Simulation summary

[r2SCAN] schiavinatoite (BNbO₄): mass per unit volume = 5.224 g/cm3, ⟨dNN⟩ = 1.566 Å, a = 6.235 Å, unit-cell edge length c = 5.485 Å, average Nb-site bond length (8 nearest neighbors) = 2.074 Å; vs experiment: density = 5.27 g/cm³ (zircon type, X-ray density), a = 6.214, c = 5.476 Å (zircon type)
[HSE06] Ba₄SrAu₂S₇O in Cm, no. 8, +1.5% equibiaxial strain in (100): calculated band gap = 1.12 eV
[LDA] PtPdAgGa in P4mm: E_form = -0.44 eV per atom
[HSE06] Cu2ZnSiS2Te2 in C2 (remark: without LO-TO splitting): highest-frequency Γ mode without LO–TO splitting = 480 cm⁻¹
[DD-PBE0] LuGaO₃ in Imma, no. 74: calculated band gap = 5.67 eV
[HSE06+BSE] ordered Ga₀.₂₅Al₀.₇₅N in P-43m, no. 215, +1.5% equibiaxial strain in (111): refractive index at λ = 589 nm from the Bethe–Salpeter equation = 2.285
[SG4] TaMoSi₃C₅ in R3m, no. 160: DOS near EF (about ±0.2 eV) = 0.373 states/eV per atom
[r²SCAN0] HgAl4As4Se in R3m: calculated minimum direct energy gap = 2.813 eV